DFT results

[r2SCAN+D4] Ga9NAs8 [P31m], neutral hydrogen in an interstitial position, 36-atom simulation cell (remark: doubtful: the moment doesn't fit the electron count, so bands are partly filled on this k-mesh): net magnetic moment of the simulation cell (spin only) = 0.875 μ_B, highest spin moment of any atom = 0.116 μ_B